Computed values

wurtzite Al0.67Sc0.33N with Ca on 8.33% of the cation sites and O on 8.33% of the anion sites, stress-free, one quasi-random Al28Sc16Ca4N44O4 cell, lowest unconstrained path found for polarization reversal in 48 formula units by HSE06 on r²SCAN+rVV10 geometries → calculated band gap (at the transition state) 3.38 eV
GaAs, Ag incorporated on the Ga sublattice (Ag(Ga)), net charge -2 per defect, number density 1 x 10^20/cm^3, scattering by free charge carriers excluded by HSE06 (partly with r²SCAN force constants) + T-matrix and Boltzmann transport (remark: the same calculation in r2SCAN missed its lab check on dopants that give free carriers; the defect's scattering is probably a little low) → reduction of the lattice thermal conductivity at 300 K 44 %, added thermal resistivity at 300 K 17 m K/kW
amorphous InGaZnO4 (cooled at 270 K/ps), In atom (neighbours O at 2.09, 2.15, 2.18, 2.36, 2.36 and 2.41 Å; nearest metal Zn at 2.93 Å; 5.06 Å from the defect) at an O vacancy holding one H (charge 0; as H on metal; the missing O was bonded to 1 In, 1 Ga and 2 Zn; nearest metals Ga at 1.8 Å, Zn at 2.1 Å, In at 2.4 Å, Zn at 2.6 Å and Ga at 2.6 Å) by r2SCAN (remark: not checked against measurements; a learned potential made the glass; this method's Ga and In couplings were 30 to 70% too small in two measured radicals; the isotropic part lacks core polarization; this form is never the stable one in HSE06) → isotropic ¹¹⁵In hyperfine coupling 48.3 MHz, principal ¹¹⁵In hyperfine value (smallest in size) 47.1 MHz, principal ¹¹⁵In hyperfine value (middle in size) 47.2 MHz, principal ¹¹⁵In hyperfine value (largest in size) 50.5 MHz
TS for the homogeneous vapor-phase exchange of ligands that converts MoO₂Br₂ and BCl₃ into MoO₂BrCl and BBrCl₂, singlet pathway, elementary step 1 of 2 by ωB97X-D3(BJ) → B-Br distance (bond that the reaction forms) 2.31 Å, B-Br Mayer bond order (bond that the reaction forms) 0.54
gaseous tris(acetylacetonato)iridium (Ir(acac)3), O atom (bonded to C and Ir; one of 6 alike), isolated molecule by PBEsol ΔSCF on r²SCAN+rVV10 geometries (remark: its lab check passed, but lacked some of these elements) → core-level O 1s binding energy (from the vacuum level, calibrated to one measured line) 537.11 eV, core-level O 1s binding-energy shift (relative to O bonded to 2 H in gaseous H2O) -2.79 eV
2×1-reconstructed Si(100) slab with both atoms of every dimer singly H-terminated, surface Si atom (bonded to 3 Si, and to Hf of the adsorbate; 0.2 Å above the adsorbate-free surface's top heavy atom) beside the adsorbed product of the step Si-H* + Hf(MeCp)2Me(OMe) → Si-Hf(MeCp)2(OMe)* + CH4, adsorbed at an areal density of 0.85/nm² by r²SCAN+rVV10 (remark: the product may have lower forms) → shortest bond length Si-Si 2.40 Å, longest bond length Si-Si 2.41 Å, bond length Si-Hf (to the adsorbate) 2.79 Å
hydroxylated (1̄11) surface of monoclinic HfO₂ with 2.3 terminal and 2.3 bridging OH groups per nm², N atom (bonded to H, C and Si, and to Hf of the surface; one of 2 alike) of intact adsorbed SiH2(NHtBu)2, adsorbed at an areal density of 0.76/nm² by r²SCAN+rVV10 → bond length N-H 1.02 Å, bond length N-C 1.50 Å, bond length N-Si 1.98 Å, bond length N-Hf (to the surface) 2.27 Å, height above the adsorbate-free surface's top heavy atom 0.7 Å
clean C(100)-(2×1) surface of diamond, with symmetric dimers, after uptake of 19.8 H atoms/nm², 1.01 nm² supercell by r²SCAN+rVV10 (remark: a rebuilt layer, which a real surface needn't reach; r2SCAN+rVV10's magnetism here may be an artefact) → mean Bader charge before the modification (surface C bonded to 1 H of the added atoms) -0.04 e, mean Bader charge after the modification (surface C bonded to 1 H of the added atoms) 0.01 e, mean length of the intact back bonds to C before the modification (surface C bonded to 1 H of the added atoms) 1.469 Å, mean length of the intact back bonds to C after the modification (surface C bonded to 1 H of the added atoms) 1.563 Å